Calculated properties

Calculations on clean RuAl(110) with adsorbed SiF₂ (molecularly adsorbed at 1.00 per nm²) with rev-vdW-DF2 yield a shortest Si-Ru bond length between adsorbate and surface of 2.38 Å.
Calculations on Si₂H₆/(2×2)-O/Ru(0001) with a quarter monolayer of hcp-site O (coverage 0.99 per nm², reacted: split into 2 × SiH2 (on O and Ru) and 2 × H (on Ru), 2 Si-H and 1 Si-Si bonds opened) with rev-vdW-DF2 yield a shortest Si-Ru bond length between adsorbate and surface of 2.36 Å.
With rev-vdW-DF2, we obtain for SiH2CH3 adsorbed on Ru/Si-terminated CsCl-type RuSi(110) a minimum adsorbate–surface Si–Ru distance of 2.42 Å, a minimum adsorbate–surface H–Ru distance of 1.73 Å, a d_C–H of the adsorbed species of 1.10 Å, a d_C–Si of the adsorbed species of 1.89 Å and a largest Si-H bond length inside the adsorbate of 1.73 Å.